Calculated properties

Task: estimate the PBEsol+U result for MoBaAsO₆ (P312, #149).
Answer: net magnetization 0.11 μ_B/atom

Q: What does v2-sregTM give for Fe4Ag5 (I4/mmm)?
A: The net magnetization is 1.22 μ_B/atom.

Task: estimate the HSE06 hybrid DFT result for Ga₂NiS₄ (C2/m, #12) (-1.5% [010] uniaxial strain).
Answer: net magnetization 0.00 μ_B/atom

Task: estimate the PBEsol+SOC result for Zn₄CoMn (P4/mmm, #123).
Answer: net magnetization 0.42 μ_B/atom

Task: estimate the HSE06 hybrid DFT result for CaFeO4 (I-4) (on the lattice of CaRuO4).
Answer: net magnetization 0.00 μ_B/atom

Task: estimate the revTPSS result for L12 Ni₃Mn (Pm3̄m, #221).
Answer: net magnetization 1.23 μ_B/atom
In experiments on it, the saturation moment per atom is 1.1 μB (Cu3Au type, 0 K, ordered).

Task: estimate the r²SCAN+rVV10 result for FeRbSe₂ (C2/c, #15) ((010) in-plane biaxial strain of +1.6%, no out-of-plane cell relaxation).
Answer: net magnetization 0.00 μ_B/atom

Q: What does rVV10 give for Ga₂NiRh₃ (P3̄m1, #164) (under +0.75% shear between [0001] and [112̄0])?
A: The net magnetization is 0.23 μ_B/atom.

Task: estimate the HSE06 hybrid DFT result for MnHgBeTe₃ (Imm2, #44) (remark: not the ground state).
Answer: net magnetization 0.83 μ_B/atom

Task: estimate the PBEsol+SOC result for Ni₃Fe (P4/mmm, #123) (remark: not the ground state).
Answer: net magnetization 0.08 μ_B/atom
Measurements on Ni3Fe (Cu3Au type, Pm-3m) find a saturation moment per atom of 1.2 μB (0 K, ordered state).

Task: estimate the PBEsol+SOC result for IrGdSi₃ (I4mm, #107).
Answer: net magnetization 1.36 μ_B/atom

Q: What does r²SCAN+SOC give for HfCrAs₂ (P3̄m1, #164)?
A: The net magnetization is 0.00 μ_B/atom.

Q: What does r2SCAN meta-GGA give for HgMn3S2Te2 (R3m) (remark: not the ground state)?
A: The net magnetization is 1.88 μ_B/atom.

Task: estimate the SOGGA result for Mn₂SrNAs (Cmcm, #63) (with the lattice vectors of CaMn₂NAs).
Answer: net magnetization 0.00 μ_B/atom

Q: What does HSE06 hybrid DFT give for Co₄AgNb (F4̄3m, #216) (remark: doubtful)?
A: The net magnetization is 0.90 μ_B/atom.

Q: What does DFT-LDA give for In₄Co₂Fe (I4/mmm, #139) (remark: doubtful)?
A: The net magnetization is 0.03 μ_B/atom.